DFT results

Calculations on CsCl-type ruthenium monosilicide with HSE06 yield a density of states within about 0.4 eV of the Fermi level of 0.102 states/eV per atom.
Calculations on substitutional copper on the nickel site (CuNi) (site 1 of 4) in MgSc$_{3}$Ni$_{8}$ in Cm (1 of 24 replaced) with r2SCAN yield a density of states within about 0.4 eV of the Fermi level of 0.776 states/eV per atom.
Calculations on substitutional indium on the tin site (InSn) in ordered Sn$_{0.125}$Ge$_{0.875}$ in C2/m (1 of 4 replaced) with PBEsol yield a density of states within about 0.4 eV of the Fermi level of 0.138 states/eV per atom.
Calculations on PdAgF$_{4}$ in P2$_{1}$/c with r2SCAN-L yield a density of states within about 0.4 eV of the Fermi level of 0.402 states/eV per atom.
Calculations on substitutional germanium on the gallium site (GeGa) in LaIr$_{2}$Ga$_{2}$ in I4/mmm (1 of 10 replaced) with r2SCAN+SOC yield a density of states within about 0.4 eV of the Fermi level of 0.428 states/eV per atom.
With r2SCAN+SOC, we obtain for Cu$_{3}$AsS$_{4}$ in P-43m a density of states within about 0.4 eV of the Fermi level of 0.344 states/eV per atom.
Calculations on a neutral Cu vacancy (site 1 of 2) in Cu6InGa in P-6m2 (24-atom cell) with PBEsol yield a density of states within about 0.4 eV of the Fermi level of 0.324 states/eV per atom.
Calculations on Ti$_{2}$PtPd in Cmmm with BEEF-vdW yield a density of states within about 0.4 eV of the Fermi level of 1.134 states/eV per atom.
Calculations on substitutional lithium on the copper site (LiCu) in Zr$_{4}$CuAs in P4/mcc (1 of 4 replaced) with PBEsol yield a density of states within about 0.4 eV of the Fermi level of 0.921 states/eV per atom.
With PBEsol, we obtain for substitutional nitrogen on the carbon site (NC) (site 2 of 2) in Hf$_{5}$C$_{3}$Sn$_{2}$ in C2/m (1 of 9 replaced) a density of states within about 0.4 eV of the Fermi level of 0.304 states/eV per atom.
With AM05, we obtain for Y$_{3}$Cu$_{4}$Si$_{4}$ in C2/m a density of states within about 0.4 eV of the Fermi level of 0.245 states/eV per atom.
With HSE06, we obtain for Te substituting for P in MnFe4B2P in Fmmm (1 in 4) a density of states within about 0.4 eV of the Fermi level of 0.272 states/eV per atom, a spin polarisation near the Fermi level of -20.76 %, a net spin moment of the cell of 48.81 μB and a largest spin moment on one atom of 3.106 μB.
With r2SCAN, we obtain for Co$_{3}$RhPt$_{2}$Al$_{8}$ in Cm a density of states within about 0.4 eV of the Fermi level of 0.370 states/eV per atom and an energy of mixing from Co2PtAl4 and Rh2PtAl4 in the R-3m structure of 4.266 meV/atom.
Calculations on substitutional vanadium on the niobium site in Zr$_{3}$Nb$_{2}$MoN$_{6}$ in P-6m2 (1 of 8 replaced) with r2SCAN yield a density of states within about 0.4 eV of the Fermi level of 0.442 states/eV per atom.
Calculations on ordered W$_{1.5}$Mo$_{0.5}$SiC$_{3}$ in P3m1 with r2SCAN yield a density of states within about 0.4 eV of the Fermi level of 0.465 states/eV per atom.
Calculations on a neutral molybdenum antisite on the nickel site (MoNi) in MoPtNi$_{4}$ in F-43m (24-atom simulation cell) with PBEsol yield a density of states within about 0.4 eV of the Fermi level of 0.968 states/eV per atom.